{"compound": "aqueous cleavage of the Si-O bond of Si(OH)2-O in the ring Si(OH)2O(SiH2O)2 (a cluster model of strained SiO2) by water (helped by H3PO4)", "system": "explicit solvation by 3 further H2O, 1 mol dm⁻³ etchant, by an associative mechanism", "method": "ωB97M-V/SMD//B3LYP-D4", "remark": "this method missed its lab check", "gas-phase electronic component of the free-energy barrier at 25 °C [kJ mol⁻¹]": -51.0, "solvation contribution to the Gibbs free energy of activation (implicit solvent, 25 °C) [kJ mol⁻¹]": 64.7, "ΔZPE term of the free-energy barrier ΔG‡ at 25 °C [kJ mol⁻¹]": 6.4, "thermal enthalpy contribution to the Gibbs free energy of activation at 25 °C [kJ mol⁻¹]": -6.4, "activation entropy term −TΔS‡ at 25 °C [kJ mol⁻¹]": 69.4}
{"compound": "amorphous mixed oxide of indium, gallium and zinc in the atomic proportions 1:3:6", "system": "O atom (bonded to 1 In, 1 Ga and 1 Zn; 2.97 Å from the defect) at an O vacancy holding two H (charge 0; as two H on metals; the missing O was bonded to 1 In, 1 Ga and 2 Zn; nearest metals Ga at 1.8 Å, Zn at 1.8 Å, Zn at 2.5 Å, In at 2.9 Å and Zn at 3.5 Å)", "method": "LAK on r2SCAN geometries", "remark": "such values missed their lab check; a learned potential made the glass; includes a lasting rearrangement of the glass", "electric quadrupole coupling constant C_Q of the O-17 nucleus [MHz]": 3.89}
{"compound": "hydroxylated α-Al2O3(0001) (15.3 bridging OH/nm²)", "system": "ordered monolayer of the aminosilane C15H35NSi (O-H* + R-SiMe2(NMe2) → O-SiMe2R* + HNMe2, R = undecyl), 2-molecule cell, 2.04 molecules/nm²", "method": "optB88-vdW on rev-vdW-DF2 geometries", "remark": "this kind of calculation missed its lab check; such changes were mostly too negative", "coating-induced vacuum level shift without band bending [eV]": 0.28}
{"compound": "bare m-ZrO2(-111) surface", "system": "surface Zr atom (bonded to 6 O, and to Cl of the adsorbate; 1.3 Å below the adsorbate-free surface's top heavy atom; one of 4 alike) beside reacted SiCl4 (split into Cl3Si (on O and Zr) and Cl (on Zr)), coverage 0.75 × 10¹⁴ cm⁻²", "method": "PBEsol ΔSCF on r2SCAN+rVV10 geometries", "remark": "its lab check passed, but had no case like this; its calibration, in a metal, may not carry over; other products may be lower; less sure for a transition metal in a compound", "Zr 3d5/2 core-electron binding energy (CEBE) from the adsorbate-free substrate's vacuum level on a scale anchored to one measured line [eV]": 186.48}
{"compound": "gaseous MnCl(CO)2⁻", "system": "quartet, anion of: dicarbonylchloromanganese", "method": "PBE0-D3(BJ)//ωB97X-D3(BJ)", "remark": "the doublet is spin-contaminated, so the true gap may differ much; a ground state's spin is unsure", "E_elec(S = 1/2) − E_elec(S = 3/2) [eV]": 0.31}
{"compound": "amorphous Si4O5N2 network", "system": "reaction Si-O + NH3 → Si-NH2 + H-O of one molecule with one Si-O bond, one 1.67 Å bond screened for low saddle-point and product energies, nearest neighbours 3 O plus 1 N for the attacked Si and 2 Si for the leaving O, whose bond angle is 91°", "method": "PBE0-D3(BJ) on r2SCAN+rVV10 geometries", "remark": "barely checked against measurements; a learned potential made the glass; probably about 0.2 eV too low, to judge by coupled cluster on molecules; the highest of 2 saddles", "ΔE‡ (relative to the separated gas molecule and glass) [eV]": 0.29}
{"compound": "amorphous indium-zinc oxide (1:2 In:Zn)", "system": "O atom (neighbours In at 2.06 Å (which has 5 O), In at 2.08 Å (4 O), In at 2.09 Å (5 O)), melt-quench model no. 2, without defects", "method": "LAK ΔSCF on r2SCAN geometries", "remark": "not checked against measurements; a learned potential made the glass", "O 1s chemical shift in binding energy, referenced to the average of all O sites in the defect-free film [eV]": 0.23}
{"compound": "beta-Si3N4", "space_group": "P63/m, hexagonal", "system": "substitutional Re on the Si site, N↑ − N↓ equivalent to 0 μB at q = -1 and 1 μB at q = -2, higher-lying local minimum at q = -1", "method": "r2SCAN + one-dimensional multiphonon theory with HSE06 coupling", "remark": "one charge is never the lowest (negative U); other routes probably dominate; such values missed their lab check badly, and real capture can be far faster", "hole-capture cross section of the -2 charge state at 300 K, direct multiphonon process [cm²]": 4.8e-18}
{"compound": "gas-phase dissociative electron attachment e⁻ + Hf(NMe2)2(NEtMe) → Hf(NMe2)(NEtMe)⁻ + NMe2", "method": "ωB97M-V//ωB97X-D3(BJ)", "remark": "not checked against measurements", "thermochemical threshold at 0 K [eV]": 3.73}
{"compound": "polar orthorhombic HfO2 with Ti substituting for 12.5% of the cations", "system": "one Hf28Ti4O64 quasi-random supercell as a single-domain (001) film, equibiaxial strain of -2%, Voigt axes set with 1 on the long axis and 3 on the polarization vector counted from the fluorite structure", "method": "GGA-PBEsol", "remark": "not checked against measurements", "out-of-plane d33,f of a substrate-clamped film [pm/V]": -1.55}
{"compound": "(2×2) phase of fcc-site O on Ir(111) at 1/4 ML coverage", "system": "C atom (in C5H4N; bonded to N and C, and to O of the surface) of reacted pyridine (split into C5H4N (on Ir and O) and H (on Ir)), coverage 0.98 × 10¹⁴ cm⁻²", "method": "PBEsol ΔSCF on r2SCAN+rVV10 geometries", "remark": "its lab check passed, but had no case like this; other products may be lower", "C 1s core-level binding energy (CLBE, Fermi-level reference, aligned to one measured peak) [eV]": 286.36}
{"compound": "non-crystalline La2Si2O7", "method": "r2SCAN+rVV10", "remark": "a learned potential made the glass", "mass per unit volume [g/cm3]": 4.71}